We ran scalar-relativistic ωB97M-V on an isolated Ar⁰–Y⁰ atom pair (lowest electronic state found, relative to the separate atoms) (remark: not checked against measurements) and found that its energy relative to the separated atoms at R = 2 Å is 3.949 eV, its energy relative to the separated atoms at R = 2.2 Å is 1.959 eV, its energy relative to the separated atoms at R = 2.4 Å is 0.988 eV, its energy relative to the separated atoms at R = 2.6 Å is 0.534 eV, its energy relative to the separated atoms at R = 2.8 Å is 0.315 eV and its energy relative to the separated atoms at R = 3 Å is 0.197 eV. We ran B3LYP-D4/C-PCM with no outer waters on [In(C7H5O3)(OH)(H2O)4]+ in aqueous media (octahedral, singlet, ligand bound by 1 carboxyl O, protonated at phenolic O; ligand, in any protonation state: salicylate) and found that its length of the bond between In and the carboxyl O of the ligand is 2.145 Å, its In–O(hydroxide) bond distance is 2.049 Å, its shortest In–OH2 bond length is 2.231 Å and its In–H2O bond length (max) is 2.274 Å. We ran HSE06 on the F-As pair (F_i–As_Si) in alpha-quartz silicon dioxide in P3221, trigonal (in its lowest form at each charge) (remark: the supercell may bias an open shell's anisotropy; not checked against measurements) and found that its P_min (q = +1, EF at VBM), lowest principal value of the elastic dipole tensor Pij (P > 0 for expansion) is -1.6 eV, its middle eigenvalue of the elastic dipole tensor, charge state +1, EF at the valence band maximum (positive for lattice expansion) is 1.3 eV and its elastic dipole tensor, max. principal value (q = +1, EF at VBM, > 0 for expansion) is 2.6 eV. When the gas-phase reaction Rh(EtCp)(chd) + NH3 → Rh(NH2)(chd) + EtCpH (chd: 1,3-cyclohexadiene) is calculated with transition-state theory on r2SCAN-D4//PBE0-D3(BJ) (remark: not checked against measurements; the saddle lies below the separated products; the barrier from the reactants' complex may be much higher), the decadic logarithm of the rate per molecule (s⁻¹) at T = 200 °C with 100 Pa of the co-reactant is -13.4, the decadic logarithm of the rate per molecule (s⁻¹) at T = 300 °C with 100 Pa of the co-reactant is -10.7 and the decadic logarithm of the rate per molecule (s⁻¹) at T = 400 °C with 100 Pa of the co-reactant is -8.7.